Sn2Si3CGe4 (Imm2, no. 44), +2% biaxial strain in the (001) plane, other dimensions held by DFT (r2SCAN) → average distance from each atom to its closest neighbor 2.394 Å, shortest center-to-vertex distance in the C coordination polyhedron 2.166 Å, first-shell C bond distance (max.) 2.341 Å